compound, space group, method, result, lab value
Li6HgSi3Te2S8, C2, DFT-HSE06, calculated direct band gap 3.37 eV; bandgap calculated with spin–orbit coupling (SOC) 3.11 eV, -
BaSiO3, P212121, DFT-HSE06, calculated direct band gap 6.60 eV, -
NaYTiNbO6F, #91, DFT-HSE06, calculated direct band gap 4.54 eV; bandgap calculated with spin–orbit coupling (SOC) 4.54 eV; volumetric mass density 4.58 g/cm³; energy above the convex hull of competing phases 46 meV atom⁻¹, -
LiGeSi3As4, #8, DFT-HSE06, calculated direct band gap 2.09 eV, -
Ba2HfS4, #139, DFT-HSE06, calculated direct band gap 1.78 eV, -
PbTcO3, #167, DFT-HSE06, calculated direct band gap 2.59 eV, -
thortveitite-type In2Ge2O7, C2/m, DFT-HSE06, calculated direct band gap 3.90 eV; bandgap calculated with spin–orbit coupling (SOC) 3.87 eV, band gap = 4.43 eV
RbAgTe, #129, HSE06+D3, calculated direct band gap 1.76 eV; bandgap calculated with spin–orbit coupling (SOC) 1.48 eV; volumetric mass density 5.87 g/cm³; energy above the convex hull of competing phases 9 meV atom⁻¹, -
Mg4InSbTe4, #36, DFT-HSE06, calculated direct band gap 2.23 eV; volumetric mass density 4.09 g/cm³, -
Mg3Sn3Sb2I12, P3m1, DFT-HSE06, calculated direct band gap 1.32 eV, -
Y2Be2SiO7, #15, DFT-HSE06, calculated direct band gap 5.85 eV, -
KBC7, #187, r2SCAN+rVV10, calculated direct band gap 0.47 eV, -